* clean Ir(111) surface, surface Ir atom (bonded to 9 Ir, and to Zn of the adsorbate; level with the adsorbate-free surface's top heavy atom; one of 3 alike) beside reacted ZnMe2 (split into CH3Zn (on Ir) and CH3 (on Ir)), surface coverage 0.98 nm⁻²: RPBE ΔSCF on r²SCAN+rVV10 geometries (remark: its lab check passed, but had no case like this; other products may be lower) BE(Ir 4f7/2) relative to the Fermi edge with single-line experimental calibration 60.30 eV, Ir 4f7/2 binding energy shift relative to the substrate peak -0.51 eV